Computed values

- Fe2CoNi [Pmma]: optB88-vdW DOS within ~0.4 eV of E_F 1.234 states/eV per atom, spin polarisation in the vicinity of the Fermi level -13.19 %, largest on-site spin moment 2.503 μB
- TaWS3Se [P3m1, No. 156]: rev-vdW-DF2 (remark: doubtful) DOS within ~0.4 eV of E_F 0.351 states/eV per atom
- L10 NiFe [P4/mmm, No. 123], neutral Fe vacancy (V_Fe), 32-atom host supercell: PBEsol DOS within ~0.4 eV of E_F 0.857 states/eV per atom, spin polarisation in the vicinity of the Fermi level -31.81 %, net μ_spin per cell 48.47 μB, largest on-site spin moment 2.705 μB
- SrGa2Al2 [Imm2, No. 44], neutral antisite Sr on the Al sublattice (Sr_Al) (5-fold site), 25-atom host supercell: PBE+D3(BJ) DOS within ~0.4 eV of E_F 0.253 states/eV per atom
- CdMnTe2 [P312, No. 149]: PBE (remark: not the ground state) DOS within ~0.4 eV of E_F 0.367 states/eV per atom, spin polarisation in the vicinity of the Fermi level 1.76 %, largest on-site spin moment 4.260 μB
- Si4Ge3C [Pm, No. 6]: GFN1-xTB (tight binding) DOS within ~0.4 eV of E_F 0.225 states/eV per atom, ΔH_mix relative to SiGe (Ama2) and SiC (Ama2) 38.43 meV per atom
- MoAl2 [P4/mmm], neutral Mo vacancy, under +0.75% of biaxial strain in the (001) plane, 48-atom cell: PBE DOS within ~0.4 eV of E_F 0.506 states/eV per atom
- orthorhombic platinum silicide: PBE DOS within ~0.4 eV of E_F 0.263 states/eV per atom
- HfTaSe4 [P-3m1, No. 164]: LDA DOS within ~0.4 eV of E_F 0.366 states/eV per atom
- Si3CGe2 [P3m1, No. 156], neutral antisite Ge on the Si sublattice (Ge_Si) (next to 1 C), 24-atom host supercell: SCAN DOS within ~0.4 eV of E_F 0.112 states/eV per atom
- L12 yttrium trialuminide, Pb incorporated on the Al sublattice (Pb_Al), 1 in every 24 substituted: r2SCAN DOS within ~0.4 eV of E_F 0.310 states/eV per atom
- A15 Nb3Al [Pm-3n]: r2SCAN DOS within ~0.4 eV of E_F 1.204 states/eV per atom
- Ag3In2Sn [P4/mmm, No. 123], Cd incorporated on the In sublattice (Cd_In), 1 in every 8 substituted: r2SCAN DOS within ~0.4 eV of E_F 0.318 states/eV per atom
- NbZrCN [P3m1, No. 156]: r2SCAN DOS within ~0.4 eV of E_F 0.206 states/eV per atom
- C54 TiSi2 [Fddd]: rev-vdW-DF2 DOS within ~0.4 eV of E_F 0.361 states/eV per atom
- Hf2Ti2AuZn [Cm]: optB88-vdW DOS within ~0.4 eV of E_F 0.721 states/eV per atom
- CaHgGeSb2 [P-6m2, No. 187]: TPSS DOS within ~0.4 eV of E_F 0.517 states/eV per atom
- Fe7Co [Im-3m, No. 229], Ni incorporated on the Co sublattice (Ni_Co), 1 in every 4 substituted: PBE DOS within ~0.4 eV of E_F 0.817 states/eV per atom, spin polarisation in the vicinity of the Fermi level 2.08 %, net μ_spin per cell 73.68 μB, largest on-site spin moment 2.491 μB
- PtCoO2 [R-3m]: PBE DOS within ~0.4 eV of E_F 0.276 states/eV per atom
- TiIrO4 [Cmmm, No. 65]: PBE DOS within ~0.4 eV of E_F 0.370 states/eV per atom
- rutile vanadium dioxide [P4_2/mnm, No. 136]: r2SCAN DOS within ~0.4 eV of E_F 0.461 states/eV per atom, spin polarisation in the vicinity of the Fermi level 99.48 %, largest on-site spin moment 0.888 μB
- Ta5NbC2N [P1, No. 1]: PBE DOS within ~0.4 eV of E_F 0.349 states/eV per atom, ΔH_mix relative to Ta5NbN3 (Cm) and Ta5NbC3 (Cm) -14.41 meV per atom
- NbMoS3Se [P3m1, No. 156]: PBE+D3(BJ) (remark: doubtful) DOS within ~0.4 eV of E_F 0.376 states/eV per atom
- WC-type niobium nitride [P-6m2, No. 187], Hf incorporated on the Nb sublattice (Hf_Nb), 1 in every 18 substituted: PBE (remark: doubtful) DOS within ~0.4 eV of E_F 0.186 states/eV per atom